Computed values

Crystal & Symmetry & Functional & Remark & Formation energy [eV per atom] \\
\hline
Zn5Se4Te & R3m & SevenNet-0 (machine-learned potential) & - & -0.7 \\
K2CdBr4 & C2/m & PBEsol+D3 & doubtful: it includes the strain energy of another functional's geometry & -1.6 \\
Y3ScC2Te2 & P3m1 & DFT-LDA & doubtful: it includes the strain energy of another functional's geometry & -0.9 \\
ordered KSn0.5Ge0.5Br3 & R3 & SCAN+rVV10 & doubtful: it includes the strain energy of another functional's geometry & -1.4 \\